{"compound": "Pb2HfTiO6", "space_group": "No. 123", "method": "r²SCAN", "enthalpy of formation [eV per atom]": -2.68}
{"compound": "Au3In", "space_group": "No. 59", "method": "PET-MAD-S 1.6 (machine-learned potential)", "enthalpy of formation [eV per atom]": -0.13}
{"compound": "TaZrN2", "space_group": "No. 174", "method": "TPSS", "remark": "doubtful: it includes the strain energy of another functional's geometry", "enthalpy of formation [eV per atom]": -1.39}
{"compound": "Tl2InCrF6", "space_group": "No. 225", "method": "PBE+U", "enthalpy of formation [eV per atom]": -2.44}
{"compound": "ScGaAl2O6", "space_group": "No. 146", "method": "MACE-MPA-0 (machine-learned potential)", "enthalpy of formation [eV per atom]": -2.97}
{"compound": "wurtzite SiGe", "space_group": "No. 186", "method": "r²SCAN", "remark": "doubtful: it includes the strain energy of another functional's geometry", "enthalpy of formation [eV per atom]": 0.04}
{"compound": "ZnHgAsBr", "space_group": "P3m1", "method": "LDA", "enthalpy of formation [eV per atom]": -0.33}
{"compound": "Ru2Co3Al5", "space_group": "No. 187", "method": "SevenNet-0 (machine-learned potential)", "enthalpy of formation [eV per atom]": 0.00}
{"compound": "NbPtTe4", "space_group": "No. 10", "method": "AM05", "remark": "doubtful: it includes the strain energy of another functional's geometry", "enthalpy of formation [eV per atom]": -0.25}
{"compound": "AgIn3", "space_group": "No. 123", "method": "r²SCAN", "enthalpy of formation [eV per atom]": 0.01}
{"compound": "Ag2TlVO4", "space_group": "No. 31", "method": "PBE+U", "enthalpy of formation [eV per atom]": -1.39}
{"compound": "B2AsSb", "space_group": "P3m1", "method": "r²SCAN", "remark": "doubtful: it includes the strain energy of another functional's geometry", "enthalpy of formation [eV per atom]": 0.18}